First-principles data

formula; symmetry; case; method; remark; result
MnRh2Al3; P4/mmm; +2% equibiaxial strain in (110); LDA; -; "density of electronic states g(E) within roughly 0.2 eV on either side of the Fermi level 0.347 states/eV per atom; spin polarisation of the electronic states near the Fermi level -8.98 %; maximum spin magnetic moment on a single atom 2.252 μB"
Nb6Mn4CoPd; I4/mmm; -; PET-OMat-S (machine-learned potential); -; V/N 15.0 Å3/atom
ordered AgAlS0.5Se1.5; C2; [100] axis strained by +3.6%, remaining dimensions unchanged; LDA; -; "strain energy 8.309 meV per atom; applied uniaxial stress (σ > 0 for tension) 3.317 GPa"
Ru4Cu3NiP4; P-43m; -; SevenNet-0 (machine-learned potential); without LO-TO splitting; highest-frequency Γ mode without LO–TO splitting 352 cm^-1